Computed values

r²SCAN+rVV10 on rev-vdW-DF2 geometries run on (111) face of bare rhodium, ordered monolayer of the carboxylic acid C12H22O2 (R-COOH → RCOO* + ½ H2, R = undec-10-enyl) (remark: not checked against measurements; a small difference, which magnifies errors) finished: differential reaction energy per molecule from 4.02 to 4.60 molecules/nm² (negative = favorable) = -2.2 eV, differential reaction energy per molecule from 4.60 to 5.36 molecules/nm² (negative = favorable) = -1.1 eV
PBEsol run on amorphous InGaZnO4 with 6.9 OH per nm², band of the symmetric Si-Cl stretch of Cl bonded to Si (mixed with the Si-Si stretch of Si bonded to three Cl and Si; the highest in wavenumber of 3 such; one mode per cell) at the reacting site before the step O-Si(SiCl3)Cl2* + H2O → O-Si(SiCl3)Cl(OH)* + HCl (earlier: Si2Cl6 binds at O-H and loses Cl as HCl; SiCl3 = trichlorosilyl), 1.2 nm² cell (remark: one small patch, and a learned potential made the glass) finished: average bond length for the stretching mode = 2.057 Å
rev-vdW-DF2 run on surface step NH3* + F* → NH2* + HF* on the Ni/Si-terminated (010) surface of NiSi, indexed with axes b < a < c (remark: not checked against measurements) finished: energy of reaction with all species adsorbed separately = 1.51 eV
r2SCAN run on amorphous In-Ga-Zn oxide (In:Ga:Zn = 2:3:1), O atom (bonded to 1 In and 2 Ga; 3.26 Å from the defect) at an O vacancy (charge 0; the missing O was bonded to 2 In and 2 Ga; nearest metals Ga at 1.6 Å, In at 1.8 Å, In at 2.5 Å, Ga at 2.8 Å and Zn at 2.9 Å) (remark: not checked against measurements; a learned potential made the glass; with the core hole its sign may differ) finished: O 1s XPS binding energy shift (initial-state approximation) referenced to the mean of all O sites in the defect-free film = 0.23 eV, change in the atom's initial-state O 1s binding energy on introducing the defect = 0.22 eV